Simulation summary

zinc monoxide (ZnO), $\mathrm{N_{O}}$-$\mathrm{Ag_{Zn}}$, charge +3, spin 1/2, about Cs symmetry, nucleus: Zn with 4 O at 1.91 to 2.00 Å, 4.39 Å from the atom with the most spin, mean of 2 alike; r2SCAN on HSE06 geometries; zinc-67 nuclear quadrupole coupling constant (NQCC) -14.0 MHz; site spin magnetisation (Voronoi-cell integration) -0.001 electrons